{"formula": "PtSc on amorphous SiO2", "xc": "r²SCAN with HSE06 band edges", "remark": "a learned potential made the glass; doubtful", "p-SBH [eV]": 5.59}